Calculated properties

| Compound | Case | Functional | Remark | ²⁹Si principal hyperfine coupling constant (smallest in magnitude) [MHz] | ²⁹Si hyperfine parameter A2 (principal values ordered by magnitude) [MHz] | ²⁹Si principal hyperfine coupling constant of largest magnitude [MHz] |
|---|---|---|---|---|---|---|
| elemental silicon-I | interstitial Ta atom (Ta(i)), charge +2, spin 3/2, about Td symmetry, nucleus: Si with 4 Si at 2.35 to 2.36 Å, 9.73 Å from the atom with the most spin, mean of 12 alike | HSE06 | sensitive to the k-mesh; the isotropic part lacks core polarization | -0.80 | -0.80 | -1.10 |